First-principles data

r2SCAN + transition-state theory run on interstitial H in amorphous In-Ga-Zn oxide (In:Ga:Zn = 3:1:1), 168-atom sample no. 7 (remark: a learned potential made the glass; the activation energy is too high, to judge by measurements) finished: log10 of the diffusion pre-exponential factor D0 in cm²/s, charge state +1, 100 to 400 °C = -1.1
HSE06 + transition-state theory with r2SCAN prefactors run on O-site vacancy in an amorphous InGaZnO4 model cooled at 270 K/ps, 168-atom sample no. 4 (remark: a learned potential made the glass; not checked against measurements; corrected for the glass's own relaxation) finished: log10 of the diffusion pre-exponential factor D0 in cm²/s, charge state +2, 100 to 400 °C = -1.3
DD-PBE0 + transition-state theory with r2SCAN prefactors run on interstitial H in amorphous In-Ga-Zn oxide (In:Ga:Zn = 2:1:1), 171-atom sample no. 5 (remark: a learned potential made the glass; the activation energy is too high, to judge by measurements) finished: log10 of the diffusion pre-exponential factor D0 in cm²/s, charge state +1, 100 to 400 °C = -1.1
HSE06 + transition-state theory with r2SCAN prefactors run on an O vacancy in amorphous In-Ga-Zn oxide (In:Ga:Zn = 1:1:4), 156-atom sample no. 4 (remark: a learned potential made the glass; not checked against measurements; corrected for the glass's own relaxation) finished: log10 of the diffusion pre-exponential factor D0 in cm²/s, charge state +2, 100 to 400 °C = -1.5